Compound  Symmetry  Method  Result
C6H4Ag2AsNO6  P21  r2SCAN+rVV10  mean Bader basin volume (Ag) 19.7 Å³; mean Bader basin volume (C) 10.7 Å³; mean Bader basin volume (As) 8.9 Å³; mean Bader basin volume (O) 15.4 Å³; mean Bader basin volume (N) 7.6 Å³; mean Bader basin volume (H) 4.8 Å³
TlCoUS3  Cmcm  DFT (r2SCAN)  mean Bader basin volume (Tl) 30.1 Å³; mean Bader basin volume (Co) 12.9 Å³; mean Bader basin volume (U) 19.3 Å³; mean Bader basin volume (S) 27.1 Å³
layered Na2Fe(PO4)F  -  r2SCAN+U  mean Bader basin volume (Na) 8.2 Å³; mean Bader basin volume (Fe) 10.0 Å³; mean Bader basin volume (P) 2.8 Å³; mean Bader basin volume (O) 16.1 Å³; mean Bader basin volume (F) 12.1 Å³
Li3Nb7O19  P63/m  DFT (r2SCAN)  mean Bader basin volume (Li) 4.0 Å³; mean Bader basin volume (Nb) 8.8 Å³; mean Bader basin volume (O) 13.8 Å³
Pb3CdSe4  R-3m  r2SCAN+rVV10  mean Bader basin volume (Pb) 25.2 Å³; mean Bader basin volume (Cd) 18.8 Å³; mean Bader basin volume (Se) 30.9 Å³
Ba(NH3)(BH4)2  Pnma  DFT (r2SCAN)  mean Bader basin volume (Ba) 25.5 Å³; mean Bader basin volume (B) 3.6 Å³; mean Bader basin volume (N) 17.2 Å³; mean Bader basin volume (H) 8.7 Å³
Ba3Pt7Al2  R-3m  DFT (r2SCAN)  mean Bader basin volume (Ba) 22.7 Å³; mean Bader basin volume (Pt) 23.6 Å³; mean Bader basin volume (Al) 5.6 Å³
TiRuRhSb  I-4m2  DFT (r2SCAN)  mean Bader basin volume (Ti) 9.6 Å³; mean Bader basin volume (Ru) 17.5 Å³; mean Bader basin volume (Rh) 17.2 Å³; mean Bader basin volume (Sb) 17.6 Å³
Y4AuGa3  Pmm2  DFT (r2SCAN)  mean Bader basin volume (Y) 17.5 Å³; mean Bader basin volume (Au) 33.9 Å³; mean Bader basin volume (Ga) 29.4 Å³
Y4CCl6  Pbam  r2SCAN+rVV10  mean Bader basin volume (Y) 14.9 Å³; mean Bader basin volume (C) 21.3 Å³; mean Bader basin volume (Cl) 30.6 Å³
Ca2ScPt7Ge3  I-4m2  DFT (r2SCAN)  mean Bader basin volume (Ca) 13.0 Å³; mean Bader basin volume (Sc) 9.3 Å³; mean Bader basin volume (Pt) 22.1 Å³; mean Bader basin volume (Ge) 15.7 Å³
Mg3Nb6O11  P-3m1  DFT (r2SCAN)  mean Bader basin volume (Mg) 5.1 Å³; mean Bader basin volume (Nb) 11.8 Å³; mean Bader basin volume (O) 13.7 Å³
FrYSe2  R-3m  r2SCAN+rVV10  mean Bader basin volume (Fr) 40.0 Å³; mean Bader basin volume (Y) 15.5 Å³; mean Bader basin volume (Se) 37.8 Å³
Dy3Rh3Ga8  Immm  DFT (r2SCAN)  mean Bader basin volume (Dy) 16.6 Å³; mean Bader basin volume (Rh) 19.3 Å³; mean Bader basin volume (Ga) 17.5 Å³
RbBiHgF6  P312  DFT (r2SCAN)  mean Bader basin volume (Rb) 28.4 Å³; mean Bader basin volume (Bi) 18.3 Å³; mean Bader basin volume (Hg) 19.5 Å³; mean Bader basin volume (F) 18.4 Å³
Pd5Cu5B2  F-43m  DFT (r2SCAN)  mean Bader basin volume (Pd) 15.0 Å³; mean Bader basin volume (Cu) 11.4 Å³; mean Bader basin volume (B) 6.9 Å³
Sn4S5  I4/m  r2SCAN+rVV10  mean Bader basin volume (Sn) 19.6 Å³; mean Bader basin volume (S) 27.6 Å³
RaCo2N2  I4/mcm  DFT (r2SCAN)  mean Bader basin volume (Ra) 29.9 Å³; mean Bader basin volume (Co) 14.4 Å³; mean Bader basin volume (N) 13.9 Å³
trisilver phosphate  C2/c  DFT (r2SCAN)  mean Bader basin volume (Ag) 18.4 Å³; mean Bader basin volume (P) 2.8 Å³; mean Bader basin volume (O) 13.2 Å³
HfRhAl2  Cmcm  DFT (r2SCAN)  mean Bader basin volume (Hf) 15.2 Å³; mean Bader basin volume (Rh) 30.0 Å³; mean Bader basin volume (Al) 10.5 Å³
CaZn2AlSi  I-4m2  DFT (r2SCAN)  mean Bader basin volume (Ca) 13.9 Å³; mean Bader basin volume (Zn) 20.4 Å³; mean Bader basin volume (Al) 12.7 Å³; mean Bader basin volume (Si) 23.2 Å³
Y2MgCu2  Cmmm  DFT (r2SCAN)  mean Bader basin volume (Y) 18.6 Å³; mean Bader basin volume (Mg) 21.0 Å³; mean Bader basin volume (Cu) 25.6 Å³
Y3MnAl3Si2  P-62m  DFT (r2SCAN)  mean Bader basin volume (Y) 15.8 Å³; mean Bader basin volume (Mn) 21.9 Å³; mean Bader basin volume (Al) 15.5 Å³; mean Bader basin volume (Si) 29.6 Å³
LaY3Te6  P21/m  r2SCAN+rVV10  mean Bader basin volume (La) 23.3 Å³; mean Bader basin volume (Y) 16.6 Å³; mean Bader basin volume (Te) 43.3 Å³
NiZn3  Pm-3m  DFT (r2SCAN)  mean Bader basin volume (Ni) 13.0 Å³; mean Bader basin volume (Zn) 12.4 Å³
ZrTi2NiPd3As4  Pm  DFT (r2SCAN)  mean Bader basin volume (Zr) 13.9 Å³; mean Bader basin volume (Ti) 10.6 Å³; mean Bader basin volume (Ni) 13.0 Å³; mean Bader basin volume (Pd) 18.2 Å³; mean Bader basin volume (As) 20.6 Å³
LuB2C  Pbam  DFT (r2SCAN)  mean Bader basin volume (Lu) 12.5 Å³; mean Bader basin volume (B) 7.2 Å³; mean Bader basin volume (C) 13.4 Å³
LaMg6Ni6  Immm  DFT (r2SCAN)  mean Bader basin volume (La) 23.2 Å³; mean Bader basin volume (Mg) 6.9 Å³; mean Bader basin volume (Ni) 23.2 Å³
Sr5Si6  Cmmm  DFT (r2SCAN)  mean Bader basin volume (Sr) 21.0 Å³; mean Bader basin volume (Si) 30.7 Å³
TlMgNpCl6  P-31c  r2SCAN+U  mean Bader basin volume (Tl) 34.4 Å³; mean Bader basin volume (Mg) 5.6 Å³; mean Bader basin volume (Np) 21.7 Å³; mean Bader basin volume (Cl) 34.9 Å³
Mn6GeSi  P4/mmm  DFT (r2SCAN)  mean Bader basin volume (Mn) 12.1 Å³; mean Bader basin volume (Ge) 17.5 Å³; mean Bader basin volume (Si) 16.1 Å³
Rb5GdCr4O16  P2/m  DFT (r2SCAN)  mean Bader basin volume (Rb) 24.1 Å³; mean Bader basin volume (Gd) 15.5 Å³; mean Bader basin volume (Cr) 7.1 Å³; mean Bader basin volume (O) 16.6 Å³